Calculated properties

With DFT-HSE06, we obtain for Mg(OH)F (Pnma) a calculated energy band gap of 6.9 eV. With GW (G₀W₀@HSE06), we obtain for Li$_2$B$_2$Se$_5$ (C2/c) a calculated energy band gap of 3.1 eV. With r2SCAN+rVV10, we obtain for zinc blende Ge$_{0.5}$Si$_{0.5}$ a calculated energy band gap of 0.7 eV. In the lab, Ge0.5Si0.5 (alloy, amorphous) shows an optical gap of 1.45 eV (film, hydrogenated a-Si,Ge:H, about 50 at.% Ge, glow discharge, Tauc plot). With DFT-r2SCAN, we obtain for Sc$_5$Zr$_3$N$_8$ (R-3m) a calculated energy band gap of 0.0 eV.